Calculated properties

| crystal | symmetry | theory | result |
|---|---|---|---|
| monoclinic silver(II) sulfate (AgSO4) | C2/c, No. 15 | r²SCAN | volume 14 Å3/atom |
| tetragonal As1 Si1 Ta1 | P4/nmm, No. 129 | r²SCAN | magnetic moment 0.0 μ_B/atom |